Calculated properties

Calculations on ScInGe [Cmcm] with r2SCAN yield an interband imaginary permittivity ε″ at 0.5 eV of 35, an interband imaginary permittivity ε″ at 0.75 eV of 43, an interband imaginary permittivity ε″ at 1 eV of 37, an interband imaginary permittivity ε″ at 1.25 eV of 34, an interband imaginary permittivity ε″ at 1.5 eV of 34 and an interband imaginary permittivity ε″ at 2 eV of 24.

With r2SCAN, we obtain for Ni2Cu3Au4 [C2/m] a N(EF) with SOC of 0.44 per eV per atom.

Calculations on C8HKN4O2 [P21/c] with r2SCAN+rVV10 yield an atomic volume of 12.5 Å^3/atom.

With r2SCAN, we obtain for Ag2AuSbS4 [Pmn21] an elastic stiffness C11 of 103 GPa, an elastic stiffness C12 of 32.0 GPa, an elastic stiffness C13 of 15.7 GPa, an elastic stiffness C22 of 56.6 GPa, an elastic stiffness C23 of 24.4 GPa and an elastic stiffness C33 of 53.0 GPa.

With r2SCAN, we obtain for Fe2Ni3Pd4 [C2/m] a per-atom electron population of the occupied Fe(3d) states of 6.5, a centre of gravity of the occupied Fe 3d states with respect to the Fermi energy of -3.58 eV, a per-atom electron population of the occupied Ni(3d) states of 8.8, a centre of gravity of the occupied Ni 3d states with respect to the Fermi energy of -2.13 eV, a per-atom electron population of the occupied Pd(4d) states of 9.3 and a centre of gravity of the occupied Pd 4d states with respect to the Fermi energy of -3.24 eV.

Calculations on Rb2NaAmCl6 [C2/m] with r2SCAN+rVV10 shifted to the HSE06 gap yield a refractive index nb at 589 nm of 1.62, a principal refractive index at 589 nm (10° from a) of 1.63 and a refractive index at 589 nm approximately along c* of 1.64.

Calculations on platinum monoboride [P-1] with r2SCAN yield a compression modulus of 228 GPa.

Calculations on LaVN3 [P1] with r2SCAN yield an atomic volume of 12.9 Å^3/atom.

Calculations on Zr4SiC2S [P-6m2] with r2SCAN yield a closest Zr–C contact distance of 2.31 angstrom, a closest Zr–S contact distance of 2.67 angstrom and a closest Zr–Si contact distance of 2.86 angstrom.

With r2SCAN, we obtain for Zr2VPd [P4/mmm] an atomic volume of 18.6 Å^3/atom.

Calculations on CaAlSiH [P3m1] with r2SCAN yield an electron band mass of 0.35 m_0.

With r2SCAN+U, we obtain for CsCeMnO3 [Cmcm] a modulus of elasticity in shear of 16.5 GPa, a modulus of elasticity of 43.9 GPa, a Poisson's ratio (μ) of 0.33, a density ρ of 5.11 g/cm3, a modulus of hydrostatic compression of 39.4 GPa and an elastic anisotropy (universal index) of 12.